Ti(N(CH3)2)Cp adsorbed on Al-terminated γ-TiAl(110) was studied in r2SCAN+rVV10//rev-vdW-DF2 (remark: the same calculation in rev-vdW-DF2 missed its lab check; the energy of spin polarization is rev-vdW-DF2's; the slab's lower magnetic state isn't used), where its formation energy (against Ti(s), CH4(g), NH3(g) and H2(g)) equals 5.30 eV. SiClF2 on Co/Si-terminated CoSi(100) was studied in rev-vdW-DF2 (remark: this method missed its lab check), where its formation energy (against HF(g), SiH4(g), HCl(g) and H2(g)) equals -4.60 eV. Within r2SCAN+rVV10//rev-vdW-DF2, Co(C2H4)Cl on Al/Co-terminated CoAl(110) (remark: the same calculation in rev-vdW-DF2 missed its lab check; the slab's lower magnetic state isn't used) is found to have a formation energy (against Co(s), CH4(g), HCl(g) and H2(g)) of 0.85 eV. Within r2SCAN, an O-O dimer formed by self-trapped holes (peroxide, defect charge +2) in a-InGaZnO4 (on atoms within a few Å of an O site at the top of the valence band, originally bonded to Zn at 1.97 Å, Ga at 1.99 Å, In at 2.13 Å, Zn at 2.16 Å, Fermi level at the conduction band minimum, against the perfect film) (remark: a learned potential made the glass; not checked against measurements, and a related check on crystals missed; one site in one model) is found to have a formation energy (charge +2) of 2.73 eV.